A Ga atom (bonded to 4 O at 1.81 to 1.90 Å) (the lower in coupling of 2 such) in a-InGaZnO₄ (low density, 4.75 g/cc) (quenched structure 1, no defects) was studied in HSE06 on r2SCAN geometries (remark: such values missed their lab check; a learned potential made the glass), where its quadrupole coupling C_Q of ⁷¹Ga equals -19.1 MHz.